optB86b-vdW gives a bilayer of WSSe (S-W-Se from the bottom) on WSe2 in AbA AcA stacking (sites lettered from the bottom, anions in capitals, strained to a common lattice) (remark: not checked against measurements) an electrostatic potential of the top vacuum region relative to the bottom one of 671.7 mV.